First-principles data

EAM (force field) gives monoclinic Ti₂AgAu [P2/m] ((2,2) superlattice) a K0 of 120 GPa. rev-vdW-DF2 predicts that monoclinic ordered Hf₀.₅Zr₀.₅I₂Cl [Pm] ((2,2) superlattice) (remark: doubtful) has a DOS near EF (about ±0.4 eV) of 0.501 states/eV per atom. hybrid DFT (HSE06) gives orthorhombic CuIrAl₁₀ [Pmmm] ((1,1) superlattice) a DOS near EF (about ±0.4 eV) of 0.304 states/eV per atom. r²SCAN+rVV10 predicts that trigonal Au₃CuIn [P3m1] (remark: doubtful: it includes the strain energy of another functional's geometry) has a formation energy per atom of -0.01 eV/atom.